Computed values

Crystal, Symmetry, Theory, Heat of formation [eV atom⁻¹]
TmMoO4F, P21/c, hybrid DFT (HSE06), -2.9